1. TiVI6 [P-31m], -0.5% [0001] uniaxial strain: LDA total magnetic moment per atom 0.28 μB per atom
2. TiVS3Se [P3m1]: r²SCAN+rVV10 total magnetic moment per atom 0.16 μB per atom